First-principles data

Task: estimate the r²SCAN+rVV10 result for hexagonal WS2(0001)/rhombohedral Bi2GeTe4(0001).
Answer: work of separation 0.258 J/m², shortest distance across 3.48 Å and interface dipole 0.0505 eV

Q: What does r²SCAN+rVV10 give for cubic SrTl(110)/tetragonal BaZrN2(001) (remark: this method failed a lab check: work of separation)?
A: The work of separation is 0.647 J/m².

Q: What does r²SCAN+rVV10 give for monoclinic In2Ge2O7(110)/monoclinic LaNbO4(22-1)?
A: The work of separation is 1.55 J/m², the shortest distance across is 2.07 Å and the interface dipole is 0.397 eV.

Q: What does r²SCAN+rVV10 give for half-Heusler HoNiSb(100)/cubic Si(100), fit 2?
A: The work of separation is 2.28 J/m², the shortest distance across is 2.20 Å and the interface dipole is -1.16 eV.

Task: estimate the r²SCAN+rVV10 result for the TiN(001)–Re(0001) interface.
Answer: work of separation 2.77 J/m², work of adhesion (at most twice the metal's surface energy) 2.77 J/m², contact angle 97.9 degrees and spacing 2.26 Å

Task: estimate the r²SCAN+rVV10 result for fcc Pt(111)/AuCu3-type TmIn3(111).
Answer: work of separation 3.65 J/m², shortest distance across 2.56 Å and contact potential 1.73 eV

Q: What does r²SCAN+rVV10 give for orthorhombic InGaN2(010) [wurtzite (10-10)]/cubic CaO(100)?
A: The work of separation is 1.10 J/m², the shortest distance across is 1.99 Å and the interface dipole is 2.22 eV.

Q: What does r²SCAN+rVV10 give for I41/amd YSi2(001) on Fm-3m ZrN(100)?
A: The work of separation is 1.67 J/m², the shortest distance across is 1.93 Å and the contact potential is 2.51 eV.

Q: What does r²SCAN+rVV10 give for fcc Ag(110)/monoclinic ZrS3(001) (remark: this method failed a lab check: work of separation)?
A: The work of separation is 0.887 J/m².

Task: estimate the r²SCAN+rVV10 result for orthorhombic Ag3AsS4(010)/fluorite CaF2(111).
Answer: work of separation 0.338 J/m², shortest distance across 2.64 Å and interface dipole 0.517 eV

Task: estimate the r²SCAN+rVV10 result for P-3m1 TiSe2(0001) on C2/m BaBiO3(111), fit 3 (remark: this method failed a lab check: work of separation).
Answer: work of separation 0.421 J/m²

Task: estimate the r²SCAN+rVV10 result for CrB-type NiB(010)/fcc Cu(100).
Answer: work of separation 2.82 J/m², shortest distance across 2.28 Å and contact potential 0.596 eV

Q: What does r²SCAN+rVV10 give for hexagonal ScB2(11-20)/orthorhombic MoO3(100) (remark: this method failed a lab check: work of separation)?
A: The work of separation is 3.17 J/m².

Q: What does r²SCAN+rVV10 give for hexagonal GaN(10-10)/rhombohedral LaAlO3(0001), fit 2?
A: The work of separation is 1.69 J/m², the shortest distance across is 1.89 Å and the interface dipole is 1.21 eV.

Q: What does r²SCAN+rVV10 give for hexagonal LaGa2(0001)/monoclinic MoO2(10-1)?
A: The work of separation is 2.85 J/m², the shortest distance across is 2.18 Å and the contact potential is -1.39 eV.

Q: What does r²SCAN+rVV10 give for Fm-3m SrTe(100) on Ibam Ba2ZnAs2(010)?
A: The work of separation is 0.774 J/m², the shortest distance across is 3.36 Å and the interface dipole is 0.834 eV.